First-principles data

Within r2SCAN+SOC, CaRuN (space group #131) is found to have a computed band gap of 0.00 eV.